Computed values

r²SCAN run on AlSb (aluminium antimonide), aluminum monovacancy (V_Al), defect charge of -3 (remark: a lower structure may have been missed; this charge state may not be the stable one) finished: distance of the 4 nearest-neighbour Sb atoms from the vacant lattice site = 2.38 Å